Calculated properties

| crystal | space group | theory | remark | magnetization M [μB/atom] |
|---|---|---|---|---|
| Cs2AgAu | Amm2, no. 38 | DFT-PBE | - | 0.00 |
| NpRu | Pm-3m | DFT-PBE | - | 1.56 |
| PuZn2Al2 | I4/mmm, no. 139 | DFT-PBE | - | 0.00 |
| Ag3SbS4 | P-43m, no. 215 | DFT-r2SCAN | - | 0.00 |
| CuPaO4 | P4/nmm, no. 129 | r²SCAN+rVV10 | - | 0.00 |
| NaRuO2F2 | I4_1md, no. 109 | DFT-r2SCAN | - | 0.00 |
| ZrV2O7 | P6_3/mmc, no. 194 | r²SCAN+U | - | 0.00 |
| Co2VO5 | P-1, no. 2 | DFT-PBE | - | 0.12 |
| Sr2CuF6 | I4/mmm, no. 139 | DFT-r2SCAN | - | 0.00 |
| Li2Pd3As2O12 | P-1 | DFT-r2SCAN | - | 0.00 |
| Mn2AsO6 | P1 | r²SCAN+U | - | 0.00 |
| Cs2CrSnCl6 | C2/c, no. 15 | r²SCAN+U+rVV10 | the magnetic order is undecided | 0.40 |
| BiSiTe3 | R-3 | r²SCAN+D4 | - | 0.00 |
| MnPdF4 | Cmmm | DFT-HSE06 | - | 0.50 |
| NbNi4As2 | P42/mnm | DFT-r2SCAN | - | 0.00 |
| BaSr2O2(O2) | Immm, no. 71 | DFT-r2SCAN | - | 0.00 |
| Rh2ZnTe | Fm-3m, no. 225 | DFT-r2SCAN | - | 0.00 |
| Mn2RhAu2 | I4/mmm | DFT-r2SCAN | - | 0.00 |
| NaNbF6 | C2/m, no. 12 | r²SCAN+U | - | 0.00 |
| TiNiAs | Pnma, no. 62 | DFT-PBEsol | - | 0.00 |
| LiIrGe4 | I4/mcm, no. 140 | DFT-r2SCAN | - | 0.00 |
| TlPaSe3 | Pnma, no. 62 | r²SCAN+rVV10 | - | 0.00 |
| Ge5As2Te2 | P-3m1, no. 164 | r²SCAN+rVV10 | - | 0.00 |
| Be5B2 | I4_1/amd, no. 141 | DFT-PBE | - | 0.00 |
| Li2NiGa4 | P4/mmm, no. 123 | DFT-r2SCAN | - | 0.00 |
| Li2LaTa2O7 | I4/mmm, no. 139 | DFT-r2SCAN | - | 0.00 |
| OsPS | P2_1/c, no. 14 | DFT-r2SCAN | - | 0.00 |
| ScNb2B4 | Immm, no. 71 | DFT-r2SCAN | - | 0.00 |
| Ti3Hg2Cd3B4 | P-6m2, no. 187 | DFT-r2SCAN | - | 0.00 |
| half-Heusler YPtSb | - | r²SCAN+rVV10 | - | 0.00 |
| BaGe2S5 | P31m | HSEsol | - | 0.00 |
| ScCr2Al4 | I4/mmm | DFT-r2SCAN | - | 0.00 |